DFT results

r2SCAN+rVV10 gives a lone Rh ad-atom directly on GaAs(110), with no layer in between (remark: this method missed its lab check on metal adatoms; it lies within the top layers, so is no ordinary adatom) an adatom adsorption energy, E_ads = E(slab+atom) − E(slab) − E(atom) of -4.508 eV.
rev-vdW-DF2//r2SCAN+rVV10 predicts that atomic F/NiO(100), clean surface (coverage of 0.73 × 10¹⁴ cm⁻²) (remark: not checked against measurements; the gap nearly closes, so it's sensitive to the cell and method; no Hubbard U) has an adsorption energy, defined as E(adsorbate/surface) − E(surface) − E(free adsorbate) of -3.57 eV and an E_ad referenced to 0.5 F2 of -2.39 eV.
rev-vdW-DF2//r2SCAN+rVV10 gives the reaction HCl(g) → Cl(surface) + 1/2 H2(g) on bare TaN(100) in the cubic structure following chlorine adsorption, 1.3 × 10¹⁴ cm⁻² Cl added (0.77 nm² surface cell) (remark: not checked against measurements; the starting surface has a lower form) a mean energy change of the reaction on going from zero to this coverage of -1.96 eV.
LAK + Boltzmann transport predicts that D022 Al3Hf(112) under a thin melt-quenched SiO2 layer (layer of 39 atoms per nm², mean of 2 samples, 116 Å² surface cell) (remark: the same calculation in r2SCAN missed its lab check on pure metals; a learned potential made the layer) has a fraction of drift momentum lost in surface scattering, 1 - p (0 if specular) of 0.899, a Δρ·d per surface, thick-film limit, averaged over current directions of 23.78 μΩ cm nm, a Δρ·d per surface, thick-film limit, I ∥ [11-1] of 27.51 μΩ cm nm and a Δρ·d per surface, thick-film limit, I ∥ [1-10] of 20.04 μΩ cm nm.
r2SCAN predicts that an O atom (bonded to 2 In and 1 Zn at 1.93 to 2.13 Å) in amorphous InGaZnO4 (cooled at 270 K/ps) (defect-free, quenched sample 6) (remark: such values missed their lab check; a learned potential made the glass) has a ¹⁷O NMR quadrupolar coupling parameter C_Q of 3.71 MHz and an asymmetry parameter of the nuclear quadrupole interaction of 0.48.
scalar-relativistic r2SCAN predicts that a single gas-phase pair of neutral V and Tl atoms (lowest electronic state found, unrestricted calculation) has a spin-squared expectation value ⟨S²⟩ at 0.3 Å of 0.00, a spin-squared expectation value ⟨S²⟩ at 0.35 Å of 0.00, a spin-squared expectation value ⟨S²⟩ at 0.4 Å of 0.00, a spin-squared expectation value ⟨S²⟩ at 0.45 Å of 0.00, a spin-squared expectation value ⟨S²⟩ at 0.5 Å of 0.00 and a spin-squared expectation value ⟨S²⟩ at 0.6 Å of 2.04.
transition-state theory on ωB97M-V//r2SCAN+rVV10 predicts that the reaction [C5H7O2]* + Ru(tmm)(CO)3 → [C5H7O2]Ru(tmm)(CO)2* + CO (Ru(tmm)(CO)3 = tricarbonyl(trimethylenemethane)ruthenium) at a full inhibitor layer of acetylacetone (enol) (bound by Hacac + OH* → C5H7O2* + H2O; 3.3 per nm²), less one molecule per cell, on amorphous HfO2 film surface with an areal OH density of 6.7/nm² (1.19 nm² surface unit cell, gas-phase pressure of 10 Pa) (remark: not checked against measurements; an unconfirmed saddle; one patch of a glass that a learned potential made; with estimated vibrations) has an Arrhenius activation energy of the reaction from the adsorbed state at 250 °C of 2.04 eV, a log10 of the forward rate constant from the adsorbed state (s⁻¹) at 250 °C of -6.4, a log10 of the rate constant of the reverse reaction in s⁻¹ at 250 °C of 4.4 and a log10 of the fraction of impinging molecules that react at 250 °C of -19.5.
r2SCAN+rVV10 on rescaled r2SCAN geometries gives the V_Ti–O complex in titanium monosilicide in Pnma (O coordinated by 1 Si and 2 Ti) (remark: not checked against measurements) an interstitial O–vacancy binding energy without zero-point correction (positive = attractive) of 1.03 eV and a vacancy trap binding energy for the oxygen interstitial (attraction positive, r2SCAN ZPVE included) of 1.05 eV.
r2SCAN-D4//ωB97X-D3(BJ) predicts that the gas-phase ion-pair formation e⁻ + Ni(OH) → Ni⁺ + OH⁻ + e⁻ (remark: not checked against measurements; the double hybrid and the other functionals disagree) has a 0 K thermochemical threshold energy of 10.09 eV.
HSE06 gives a Te substitutional (Te_Si) in diamond cubic silicon in Fd-3m (charge +1, spin 1/2, about Td symmetry, nucleus: Te with 4 Si at 2.64 to 2.65 Å, part of the defect, 2.64 Å from the atom with the most spin) (remark: probably depends on the cell's size; sensitive to the k-mesh; the isotropic part lacks core polarization; in a test radical the isotropic part was over 25% off the all-electron value) a principal ¹²⁵Te hyperfine value (smallest in size) of -3645 MHz, a principal ¹²⁵Te hyperfine value (middle in size) of -3645 MHz and a principal ¹²⁵Te hyperfine value (largest in size) of -3645 MHz.
B3LYP-D4/C-PCM with no outer waters gives [Ru(H2O)6]2+ in water (octahedral coordination, spin singlet) a length of the Ru–O(aqua) bond of 2.136 Å.
r2SCAN predicts that R3m InGaZnO4 with 25% of the Ga atoms replaced by Sb (3.1×10²¹ cm⁻³) (ordered uncharged dopants in a crystal with separate gallium and zinc layers, r2SCAN-optimized lattice of the undoped material, spin-orbit effects ignored) (remark: not checked against measurements) has a VBM shift upon doping, with host-core alignment of 0.012 eV, a Bloch character retained by the valence band edge of 86 % and a Sb character at the top of the valence band of 0.3 %.
PBEsol + defect scattering theory gives Ti on Al's site in Al3Zr in I4/mmm (the 4e Al site, D023 structure) (remark: not checked against measurements) an orientationally averaged specific residual resistivity (dilute limit) of 25.2 μΩ cm per at.%.
rev-vdW-DF2 gives the reaction Co(CH3CH(CH3)NCHCNCH(CH3)CH3)(iPr-dad)* → Co(iPr-dad)* + CH3CH(CH3)NCHCNCH(CH3)CH3* on Co/Si-terminated CoSi(100) (iPr-dad: 1,4-diisopropyl-1,4-diazabutadiene) (remark: the saddle has no imaginary mode on a rigid slab; close to its periodic image, so may depend on the cell's size; the barrier may be too low, as DFT didn't follow the whole path) a cobalt-nitrogen distance in the activated complex (bond being broken) of 2.77 Å, a net atomic Bader charges summed over the adsorbate in the transition state of -1.85 e and a ZPE correction to the forward barrier of -0.03 eV.
HSE06 predicts that nitrogen incorporated in place of oxygen in an amorphous Ga-Zn-O network (Ga-to-Zn ratio of 1 to 2) (O site, d(O–Zn) = 1.96, 1.97, 1.99, 2.00 Å in the pristine structure) (remark: a learned potential made the glass; not checked against measurements, and a related check on crystals missed; the RPA puts such levels lower in energy; one site in one model) has a trap depth E_c − E_t (+/-) of 1.50 eV.
LC-ωPBE-D3(BJ)/SMD//B3LYP-D4 predicts that the conversion of H2O and SiCl3(OH) to HCl and SiCl2(OH)2 in an aqueous medium (1 M undissociated species in pure water, implicit solvent only) (remark: checked against only a few measurements) has a free-energy change ΔG from reactants to products at 25 °C of -21.6 kJ mol⁻¹.
r2SCAN+rVV10 gives the ligand transfer F* + BCl3 → Cl* + BFCl2, which hands Cl to the added Al atom (originally bonded to 5 F) on α-AlF3 (01-12) surface with one additional AlF3 unit on it (1.92 nm² surface cell) (remark: this method missed its lab check on barriers; a higher saddle may lie on the way; much of the barrier may be the way back from a partly reacted state; the barrier may be largely the molecule's release from another site) an intrinsic barrier from the adsorbed state of 1.22 eV, an E_TS − E_separated reactants of 0.16 eV, an energy barrier of the back reaction from the adsorbed products of 0.89 eV and an E_a,overall (largest rise from any state to a later one, incl. desorption) of 1.22 eV.
PBEsol gives wurtzite GaN with Li on 4.17% of the cation sites and Zr on 8.33% of the cation sites (stress-free, one quasi-random Ga42Zr4Li2N48 cell, single domain) (remark: the same calculation in r2SCAN+rVV10 missed its lab check) a d33 piezoelectric coefficient of 4.9 pm/V, a d31 piezoelectric coefficient of -2.3 pm/V, a d15 piezoelectric coefficient of -3.7 pm/V and a d33,f with in-plane substrate clamping, along c of 3.40 pm/V.
transition-state theory on HSE06-D3(BJ)//r2SCAN+rVV10 gives the reaction Ge2H6 → GeH3* + GeH3* (opening one of the surface's Si-Ge bonds) on Si0.5Ge0.5(100)(2×1) at 1 ML H coverage (one H on each dimer atom) (1.22 nm² surface unit cell, gas-phase pressure of 10 Pa) (remark: r2SCAN+rVV10 missed its lab check on sticking probabilities; a lower path may exist; one random arrangement of the alloy; the product can fall back, so it assumes a further step that takes 1 s; with estimated vibrations) a log10(net TOF / s⁻¹) at 150 °C, without competing reactions of -24.2, a log10(net TOF / s⁻¹) at 250 °C, without competing reactions of -21.9, a log10(net TOF / s⁻¹) at 350 °C, without competing reactions of -20.4 and a log10(net TOF / s⁻¹) at 450 °C, without competing reactions of -19.3.
BEEF-vdW on rev-vdW-DF2 geometries predicts that an ordered monolayer of the phosphonic acid C18H39O3P (R-PO(OH)2 → RPO3* + H2, R = octadecyl) on unmodified copper (100) (molecules packed at 4.51 per nm², 2 to a cell) (remark: this kind of calculation missed its lab check; such changes were mostly too negative) has a Φ_coated − Φ_uncoated of 0.21 eV.
RPBE ΔSCF on r2SCAN+rVV10 geometries predicts that a surface Ir atom (bonded to 9 Ir, and to Hf of the adsorbate; level with the adsorbate-free surface's top heavy atom) beside intact adsorbed HfCl4 on Ir(111) (clean surface) (coverage 0.98 × 10¹⁴ cm⁻²) (remark: its lab check passed, but had no case like this) has an Ir 4f7/2 core-level binding energy relative to E_F (calibrated against one experimental peak) of 60.41 eV and an Ir 4f7/2 relative binding energy (substrate line set to zero) of -0.40 eV.
ωB97M-V//PBE0-D3(BJ) predicts that the gas-phase reaction NbBr5 + H2O → NbBr4(OH) + HBr (remark: not checked against measurements; the barrier from the reactants' complex may be much higher) has a single-step enthalpy barrier at 298 K from separated reactants of 17.9 kJ mol⁻¹, an activation Gibbs energy ΔG‡ at 298 K and 1 bar for a single step, with separated reactants as the zero of energy of 61 kJ mol⁻¹, an activation Gibbs energy ΔG‡ at 500 K and 1 bar for a single step, with separated reactants as the zero of energy of 91 kJ mol⁻¹ and an activation Gibbs energy ΔG‡ at 700 K and 1 bar for a single step, with separated reactants as the zero of energy of 120 kJ mol⁻¹.
r2SCAN+rVV10 gives one H2O molecule in amorphous Zr2Al2O7 (at one cell's lowest site, centred 1.09 Å from the nearest atom of the undisturbed glass, closest contact H to O 1.35 Å) (remark: not checked against measurements; a learned potential made the glass; bonds of the glass change; for the intact gas, which may also react with the glass) an incorporation energy relative to the isolated gas species (negative if bound) of -0.08 eV and a vibrational zero-point contribution to the solution energy E_sol of 0.10 eV.
ωB97M-V//PBE0-D3(BJ) gives gaseous NiCl2(PH3) (remark: a ground state's spin is unsure) a broken-symmetry singlet–triplet energy difference, E(BS singlet) − E(triplet) of 32.3 kJ mol⁻¹.